r²SCAN+rVV10 run on clean (010)-oriented α-MoO₃ slab, ligand transfer O* + SOF2 → O-SOF* + F*, which hands F to a top Mo atom (originally bonded to 6 O), 1.29 nm² surface cell (remark: not checked against measurements; the slab may be too thin) finished: activation barrier (from the adsorbed state) = 1.61 eV, transition-state energy (relative to the separated reactants) = 1.33 eV, reverse barrier = 1.06 eV, overall barrier (largest rise from any state to a later one) = 1.61 eV
rev-vdW-DF2//r²SCAN+rVV10 run on α-cristobalite SiO2(101) with 4.9 single silanols per nm², reaction O-H* + Ti(C5Me5)(OMe)3 → O-Ti(C5Me5)(OMe)2* + MeOH (first ligand exchange), 1.63 nm² cell (remark: r2SCAN+rVV10 missed its lab check on barriers) finished: activation barrier (from the adsorbed state) = 0.34 eV, transition-state energy (relative to the separated reactants) = -0.83 eV, reverse barrier (from the adsorbed products) = 0.56 eV, overall barrier (largest rise from any state to a later one, desorption included) = 0.44 eV